Computed values

r2SCAN+rVV10//rev-vdW-DF2 gives the reaction Ti(Cp)* → Ti(cyclo[CCHCHCHCH])* + H* on N/Ti-terminated TiN(100) (remark: the same calculation in rev-vdW-DF2 missed its lab check) an activation barrier relative to the adsorbed reactant of 1.43 eV.
r2SCAN gives a Zn atom (bonded to 4 O; 3.69 Å from the defect) at an O vacancy holding one H (charge +1; as H on metal; the missing O was bonded to 2 In, 1 Ga and 1 Zn; nearest metals In at 2.1 Å, In at 2.3 Å, Ga at 2.3 Å, Zn at 3.0 Å and Zn at 3.4 Å) in a-In–Ga–Zn–O with cation ratio In:Ga:Zn = 2:1:3 (remark: such values missed their lab check; a learned potential made the glass; the sign means little, as η is near 1) a ⁶⁷Zn quadrupolar coupling constant C_Q of 13.0 MHz and a quadrupole asymmetry parameter η of 0.95.
rev-vdW-DF2 gives AlH2Br adsorbed on the Al/Sc-terminated Al3Sc(111) surface (remark: this method missed its lab check on binding energies; some starts fell apart, so it may be short-lived) a harmonic ΔG_ads at 200 °C, 10 Pa of -0.49 eV, a harmonic ΔG_ads at 300 °C, 10 Pa of -0.24 eV and a harmonic ΔG_ads at 400 °C, 10 Pa of 0.01 eV.
r2SCAN+rVV10 gives the band of the symmetric C-H stretch of CH3 bonded to Ga (2 modes per cell) at the reacting site after the step O-H* + GaMe3 → O-GaMe2* + CH4 on α-cristobalite SiO2(101) with 4.9 single silanols per nm² (1.6 nm² cell) (remark: the product may have lower forms) an average length of the bonds undergoing the stretching vibration of 1.093 angstrom and a Cartesian IFC between the bonded atoms in the bond direction of 30.5 eV/Å².
RPBE//r2SCAN+rVV10 gives an inhibitor layer of iodoethane (bound by EtI → C2H5* + I*) on clean Cu(111) (1.48 nm² cell) (remark: r2SCAN+rVV10 missed its lab check on layers' densities and losses) a saturation coverage θ_sat (filled until no sites remain or further molecules gain over 0.5 eV less than the first) of 2.7 molecules per nm².
HISS predicts that Si dangling-bond defect of the Si_2O≡Si type near the interface of SiO2 on Si(001) (1.2 Å into the Si from interface 1, total charge 0, reaction: Si• + NH3 → Si-NH2 + H) (remark: one path at one site in one model; the released atom ends up bonded, not free; an end point may not be fully relaxed; not checked against measurements) has a relative energy of the initial state (zero: separated neutral dangling bond and NH3 gas molecule) of 0.07 eV.
r2SCAN gives manganese replacing aluminum (Mn_{Al}) in RuAl (ruthenium monoaluminide) (Pm-3m) a point-defect relaxation volume from a 216-site supercell calculation of -0.4 Å3, a shortest defect–Ru distance of 2.57 angstrom, a Q_Bader(Mn), defect atom of 0.73 e and a local magnetic moment of the Mn defect atom, positive when parallel to the cell's total moment of 2.96 Bohr magnetons.
detailed balance with unit sticking on optB88-vdW//rev-vdW-DF2 gives Al(CH3)Cl2(ads) on Al3Ti(110) with Al termination (remark: the same calculation in rev-vdW-DF2 missed its lab check on binding energies) a log10(kd/s⁻¹) for desorption at 200 °C of -1.0, a log10(kd/s⁻¹) for desorption at 300 °C of 2.1 and a log10(kd/s⁻¹) for desorption at 400 °C of 4.2.
r2SCAN+rVV10 gives a surface P atom (bonded to 3 In, and to F of the adsorbate; 0.4 Å below the adsorbate-free surface's top heavy atom) beside reacted XeF2 (split into Xe (with no bond to the surface), F (on P) and F (on In)) on bare InP(110) (coverage 0.68 per nm²) (remark: other products may be lower) a shortest P–In bond length of 2.56 angstrom, a longest P–In bond length of 2.64 angstrom and a phosphorus–fluorine bond distance to the adsorbate of 1.62 angstrom.
HSE06 predicts that Y on In's site in bixbyite In2O3 (Ia-3) (charge +1, spin 1/2, on the In site with 6 O at a mean 2.19 Å, about C2 symmetry, nucleus: In with 6 O at 2.12 to 2.26 Å, 2.26 Å from the atom with the most spin, mean of 2 alike) (remark: the isotropic part lacks core polarization) has a Fermi contact hyperfine parameter a of ¹¹⁵In of -51.5 MHz and a ¹¹⁵In anisotropic HF coupling A_aniso (A∥ = A_iso + 2A_aniso) of -1.24 MHz.
HSE06 predicts that the tetragonal P42/nmc phase of HfO2 with 12.5% Ce on cation sites, the dopants filling neighbouring cation planes one after another, planes normal to the polar phase's c axis (stress-free, Hf28Ce4O64 cell) (remark: not checked against measurements; the tetragonal cell is distorted, and is tetragonal only on average) has a calculated band gap (counting any defect levels) of 3.92 eV.
r2SCAN predicts that an O atom (bonded to 3 Hf at 2.09 to 2.15 Å; 4.3 Å into the amorphous HfO2 from the electrode's outer plane) in a stack of amorphous HfO2 film with TaN(001) top and bottom electrodes and 4.8 × 10¹⁴ cm⁻² of extra oxygen (remark: one small model of the interface; the stack has a lower, rebuilt form) has a ground-state net Bader charge on the oxygen atom of -1.35 e and an increase in electron population on the core-hole atom from states within about 1 eV of the Fermi energy of 0.00.
transition-state theory on r2SCAN-D4//PBE0-D3(BJ) gives the gas-phase reaction ZnCl(NHtBu) → ZnCl(NH2) + Me2C=CH2 (remark: not checked against measurements) a log10[k∞(200 °C)/s⁻¹] of -15.2, a log10[k∞(300 °C)/s⁻¹] of -10.2 and a log10[k∞(400 °C)/s⁻¹] of -6.7.
r2SCAN ΔSCF on r2SCAN+rVV10 geometries predicts that a Cl atom (bonded to Si of the surface; one of 2 alike) of intact adsorbed InCl3 on p(2×2) asymmetric-dimer reconstruction of clean Si(100) (coverage 0.85 per nm²) (remark: not checked against measurements; partly dissociated, with a bond stretched by over 18%; at best metastable, as a reacted form is lower) has a Cl 2p3/2 CLS vs. In-bonded Cl in gas-phase InCl3 of -1.77 eV, an initial-state contribution to the Cl 2p3/2 core-level shift relative to Cl bonded to In in gas-phase InCl3 of 0.28 eV and a final-state contribution to the Cl 2p3/2 core-level shift relative to Cl bonded to In in gas-phase InCl3 of -2.05 eV.
B2GP-PLYP-D3(BJ)//ωB97X-D3(BJ) gives gaseous IrI (name: iridium monoiodide) (remark: not checked against measurements; a ground state's spin is unsure; probably a little low, as the bonds to iodine come out too short) a vertical photodetachment energy of the anion of 2.11 eV.
transition-state theory on r2SCAN+rVV10 predicts that the reaction Si-H + H2O → Si-OH + H2 of one molecule with one Si-H bond in hydrogenated amorphous silicon nitride (SiN:H) with 20% H (modelled as Si44N62H26) (at one 1.48 Å bond picked as typical, with the attacked Si bonded to H at 1.48, N at 1.73, N at 1.74 and N at 1.81 Å, and the leaving H to 1 Si) (remark: not checked against measurements; the glass is a bond-switching model; no tunnelling or back reaction) has a log₁₀(k0/s⁻¹) at 900 °C, with the zero-point term absorbed into the prefactor k0 of 13.0.
ωB97M-V//ωB97X-D3(BJ) gives the gas-phase dissociative ionization e⁻ + Mo(O)HCl → MoOCl⁺ + H + 2 e⁻ (remark: not checked against measurements) a reaction threshold energy from thermochemistry at 0 K of 11.20 eV.
HSE06 predicts that O_i in the interfacial region of Si4O5N2 on Si(001) (8.1 Å into the Si from interface 1, bonded to 2 Si at charge 0, Fermi level at the VBM of Si, against O2 molecules) (remark: one site in one model; not checked against measurements) has a formation energy, charge state 0 of -2.68 eV.
rev-vdW-DF2 with spin-orbit coupling gives antiparallel bilayer PtSe2 with AbC AcB stacking (sites lettered from the bottom, anions in capitals) (remark: not checked against measurements) a ⟨φ⟩_top − ⟨φ⟩_bottom (layer averages of the electrostatic potential at the atoms) of 76.2 mV.
r2SCAN-D4//ωB97X-D3(BJ) gives the gas-phase dissociative electron attachment e⁻ + SiH2(iPr) → SiH2 + iPr⁻ (remark: not checked against measurements) a reaction threshold energy from thermochemistry at 0 K of 2.96 eV.
r2SCAN gives substitutional Al on an In site with added H near the amorphous HfO2/amorphous In3GaZn2O8 interface (1.5 Å into the amorphous In3GaZn2O8 from interface 1) (remark: one site in one model; one charge is only metastable; the passivant doesn't stay bonded at the defect; its depth differs with its charge; the same calculation in HSE06 missed its lab check) a trap energy ET − EV for the +1/0 transition, with respect to the a-In3GaZn2O8 valence band of 4.55 eV and a trap energy ET − EV for the +1/-1 transition, with respect to the a-In3GaZn2O8 valence band of 2.50 eV.
HSE06 on r2SCAN geometries gives an O atom (bonded to 4 In; 2.71 Å from the defect) at an O vacancy holding one H (charge +1; as H on metal; the missing O was bonded to 4 In; nearest metals In at 2.2 Å, In at 2.3 Å, In at 2.5 Å, In at 2.5 Å and Ga at 3.5 Å) in InGaZnO4 in a low-density amorphous state at 5.53 g/cm³ (remark: such values missed their lab check; a learned potential made the glass) a ¹⁷O NMR quadrupolar coupling parameter C_Q of 3.13 MHz.
LAK with a full core hole on r2SCAN geometries gives an O atom (neighbours Zn at 1.97 Å (which has 4 O), In at 2.13 Å (6 O), Ga at 2.15 Å (5 O), In at 2.21 Å (5 O)) in a-In–Ga–Zn–O with cation ratio In:Ga:Zn = 10:1:1 (defect-free, quenched sample 2, 1 eV broadening, energy scale calibrated to ZnO's measured peak) (remark: such values missed their lab check; a learned potential made the glass) an O K-edge onset energy (σ = 0.25 Mb) of 531.65 eV, a centroid energy of the O K-edge absorption spectrum between 528 and 548 eV of 538.31 eV, a location of the 1st of 2 maxima in the O K-edge absorption cross-section of 533.8 eV and a hν at the 2nd of 2 O K-edge absorption maxima of 537.8 eV.
CCSD(T)//ωB97X-D3(BJ) predicts that the gas-phase electron-impact dissociative ionization C2F3I + e⁻ → CFICF⁺ (rearranged) + F + 2e⁻ (parent molecule: trifluoroiodoethylene) has a reaction threshold energy from thermochemistry at 0 K of 14.33 eV.
HSE06 ΔSCF on r2SCAN+rVV10 geometries gives a B atom (bonded to 3 H, and to N of the surface) of intact adsorbed BH3 on (0001)-oriented β-Si3N4 with surface concentrations of 6.0 × 10¹⁴ NH2/cm² and 6.0 × 10¹⁴ NH/cm² (coverage 0.67 per nm²) (remark: not checked against measurements) a B 1s chemical shift referenced to the boron atom bonded to 3 H in the free BH3 molecule of -5.87 eV.
PBEsol ΔSCF on r2SCAN+rVV10 geometries predicts that a C atom (bonded to 3 H and N; C-N 1.45 Å; one of 2 alike) of intact adsorbed Ta(NMe2)5 on (111) surface of iridium with 25% of its fcc hollows occupied by oxygen in a 2×2 superstructure (coverage 0.98 per nm²) (remark: not checked against measurements; at best metastable, as a reacted form is lower) has a C 1s binding energy shift relative to C bonded to 3 H and N in gas-phase Ta(NMe2)5, with the work function of the adsorbate-free surface added of -0.01 eV.
a mean-field microkinetic model on r2SCAN+rVV10//rev-vdW-DF2 (worse than guessing on published processes) gives thermal ALD of Rh on Rh(111) from Rh(MeCp)(chd), then (CH3)2NNH2 (doses: 10 Pa for 2 s then 100 Pa for 10 s, with 5 s purges, chd: 1,3-cyclohexadiene) (remark: this model missed its lab check; the model has no sink for the precursor's carbon, so any that stays limits growth; the slab's lower magnetic state isn't used; no growth of Rh, with solid C favoured; that may be false, as this functional puts deposition too far uphill) a net areal density of Rh atoms added per cycle at 100 °C of 0.00 atoms/nm², a net areal density of Rh atoms added per cycle at 200 °C of 0.00 atoms/nm², a net areal density of Rh atoms added per cycle at 300 °C of 0.00 atoms/nm² and a net areal density of Rh atoms added per cycle at 400 °C of 0.00 atoms/nm².
LDA + Landauer transport predicts that the fcc Cu(111) / L10 TiAl(101) junction (listed from the bottom up, matched at 18:7 surface cells, strained by up to 1%, each crystal's close-packed rows turned from the last one's by 19°) (remark: the same calculation in r2SCAN missed its lab check on sharp joins of pure metals; an idealized interface; its magnetic state is unsure) has a spin-resolved specific resistance (spin up) of 2.22 fΩ m² and a spin-down specific resistance of 2.22 fΩ m².
r2SCAN (VASP) gives interstitial He at the I3 (T2) stacking fault on (0001) in Ge (germanium) (P63/mmc) (charge 0) a He Bader charge (most energetically favorable site at or next to the fault plane) of -0.1 e, a d_min(He–Ge) at the lowest-energy site in or beside the fault of 2.658 angstrom, a QTAIM charge of He at a site remote from the fault of -0.1 e, a shortest He–Ge bond length far from the fault of 2.657 angstrom and a ΔV_rel at a site remote from the fault plane of 3.2 Å3.
scalar-relativistic CCSD(T) predicts that a free pair of neutral silicon and nickel atoms (lowest electronic state found, relative to the separate atoms) (remark: not checked against measurements) has an interaction energy at a separation of 0.5 Å of 768.4 eV, an interaction energy at a separation of 0.6 Å of 443.1 eV, an interaction energy at a separation of 0.7 Å of 262.5 eV, an interaction energy at a separation of 0.9 Å of 86.77 eV, an interaction energy at a separation of 1 Å of 51.23 eV and an interaction energy at a separation of 1.1 Å of 30.86 eV.
LDA predicts that polar orthorhombic (Pca21) HfO2 ((101) film at -1% biaxial strain, uniform polarization reversal through the tetragonal structure) (remark: not checked against measurements) has an energy barrier for polarization reversal of 83.9 meV per formula unit and a c-axis spontaneous polarization, half the polarization change on switching of 58.9 μC/cm2.
harmonic transition-state theory on r2SCAN+rVV10//rev-vdW-DF2 predicts that SiH2CH2CHCH2(a) → CH2CHCH2(a) + SiH2(a), NiSi(111), Ni/Si termination (remark: the same calculation in rev-vdW-DF2 missed its lab check on barriers) has a log10 k_fwd (s⁻¹) at 200 °C of 3.9, a log10 k_fwd (s⁻¹) at 300 °C of 5.4, a log10 k_fwd (s⁻¹) at 400 °C of 6.4 and a log10 of the reverse rate coefficient in s⁻¹ per surface site at 300 °C, for unit coverages of the reacting species of 0.0.